Simulation summary

At the r²SCAN level, Ga4 Rh2 Sc5 in Pbam, #55 shows a heat of formation of -0.81 eV per atom.

At the r²SCAN level, a (0 1 0) slab of O4 Sn1 Ti1 in Cmmm, #65 shows an ionization potential of 7.46 eV.